Calculated properties

- orthorhombic PdSe₂ (Pbca): DFT (LDA) density of states within about 0.4 eV of the Fermi energy 0.568 states/eV per atom
- tetragonal Hf₃ZrC₂N₂ (I4/mmm), S on the N site (SN), 1/8 substitution: MACE-MPA-0 (machine-learned potential) substitutional energy 1.9 eV
- Li2TaNbO6 (R3), neutral Li vacancy (site 1 of 2), 40-atom cell: DFT-PBEsol total magnetization of the cell 1 μ_B, maximum local spin moment 0.087 μ_B
- orthorhombic ordered PbGe₀.₅Sn₀.₅ (Pmm2): DFT-PBEsol cell parameter a 4.510 angstrom, unit-cell edge length b 4.602 angstrom, cell length c 6.629 angstrom, crystal density 7.311 g/cc, mean NN distance 2.760 angstrom, average distance between Pb and its 4 nearest neighbours 2.880 angstrom
- rhombohedral Bi₂Te₃ (R3̄m), 2D sheet, 1 layer thick: HSE06@PBE VBM depth below vacuum 5.6 eV [lab value: Bi2Te3 (R-3m): ionisation energy = 5.3 eV (photoemission threshold)]
- Si2CGe (P3m1), As substituting for Ge, 1 in 9: DFT (LDA) density of states within about 0.4 eV of the Fermi energy 0.238 states/eV per atom
- VTaNbC3 (Imm2), (010) surface, 6.6 Å film: DFT-PBE mean NN distance 2.111 angstrom, film thickness (nucleus to nucleus) 4.541 angstrom, minimum interatomic distance 1.985 angstrom
- rhombohedral Ca₂N (R3̄m), (112̄0) face, 3.6 Å thick: DFT-PBE surface formation energy 0.8 J m⁻²